DFT results

indium arsenide (InAs), substitutional tin on the arsenic site by r2SCAN+rVV10 (remark: this charge state isn't settled) -> distance from the Sn atom to its nearest neighbour, In (charge +1) 2.75 Å, displacement of the Sn atom from the lattice site (charge +1) 0.01 Å